Simulation summary

* YScGaN3 [Imm2], (001) biaxial strain, ε = +3%: PBEsol volume 12.3 Å³ per atom